crystal & symmetry & method & E$_{form}$ [eV/atom] & experimental value \\
\hline
monoclinic CaAl$_{2}$O$_{4}$ & P2$_{1}$/m & r2SCAN meta-GGA & -3.34 & CaAl2O4 (P21/c): formation enthalpy = -2327 kJ/mol (298 K) \\
monoclinic W$_{3}$O$_{8}$ & P2$_{1}$ & r²SCAN+U & -2.07 & W3O8 (monoclinic): formation enthalpy = -2274 kJ/mol (298 K) \\
cubic Ti$_{3}$TaN$_{4}$ & Pm$\bar{3}$m & r2SCAN meta-GGA & -1.74 & - \\
NbSe2 & R-3m & r²SCAN+D4 & -0.96 & - \\
orthorhombic Ag$_{2}$Ru$_{3}$Te$_{6}$S & Pmn2$_{1}$ & r²SCAN+rVV10 & -0.26 & - \\
PrTbTe2 & R-3m & r²SCAN+rVV10 & -1.64 & - \\
CuMn3Se4 & P-43m & r2SCAN meta-GGA & -0.72 & - \\
monoclinic YS$_{2}$ & C2/m & r2SCAN meta-GGA & -2.01 & - \\
orthorhombic SrNb$_{2}$O$_{4}$ & Pbcm & r²SCANh & -2.88 & - \\
tetragonal LaBiOSe$_{2}$ & P4/nmm & r²SCAN+rVV10 & -1.94 & - \\
Be16BC7 & Fm-3m & r2SCAN meta-GGA & -0.22 & - \\
tetragonal Zr$_{2}$Rh$_{2}$GeTe & P$\bar{4}$m2 & DFT (PBEsol) & -0.92 & - \\
orthorhombic SnGeTe$_{2}$ & Pmc2$_{1}$ & r2SCAN meta-GGA & -0.12 & - \\
trigonal Li$_{2}$GaC$_{3}$ & P$\bar{3}$m1 & r2SCAN meta-GGA & -0.07 & - \\
orthorhombic LaWB$_{4}$ & Pbam & HSE06 hybrid DFT & -0.50 & - \\
rhombohedral Sn$_{3}$GeS$_{4}$ & R3 & r²SCANh & -0.38 & - \\